DFT results

* F_O in a-InGaZnO4 (cooling rate 270 K/ps), charge +1, as a fluoride ion, with F bonded to Ga at 1.91 Å, In at 2.15 Å: r²SCAN (remark: a learned potential made the glass) highest harmonic vibrational frequency of the defect atoms (host fixed) 438 cm-1, QTAIM charge of that F atom -0.78 e